1. Zn2In3MnS8 in No. 166: r2SCAN net magnetic moment μ 0.29 μB per atom
2. MnRuP in No. 189: PBEsol (remark: not the ground state) net magnetic moment μ 1.20 μB per atom
3. TiAu6Zn in No. 123: PBEsol net magnetic moment μ 0.00 μB per atom
4. CeCu2Al3 in No. 191: LDA+SOC net magnetic moment μ 0.06 μB per atom
5. CuMn2NbO6 in No. 146: r2SCAN+rVV10 net magnetic moment μ 0.20 μB per atom
6. NaTbS2 in R-3m: PBE0-1/3 net magnetic moment μ 1.50 μB per atom
7. LaNiO2 in P4/mmm, +2.4% uniaxial strain along [001]: HISS net magnetic moment μ 0.24 μB per atom
8. NpSi in No. 11, +4.5% (100) biaxial strain, out-of-plane dimension fixed: HSE06 net magnetic moment μ 0.00 μB per atom
9. MgBeMn2Te4 in No. 8, +4.5% [010] uniaxial strain: r2SCAN50 net magnetic moment μ 0.00 μB per atom
10. CsPrCdSe3 in No. 63, -3% (001) biaxial strain, out-of-plane dimension fixed: PBEsol net magnetic moment μ 0.33 μB per atom
11. VFeRhPt in No. 47: OFR2 (remark: doubtful) net magnetic moment μ 0.42 μB per atom
12. Ni9AuSn2 in No. 123: r2SCAN net magnetic moment μ 0.23 μB per atom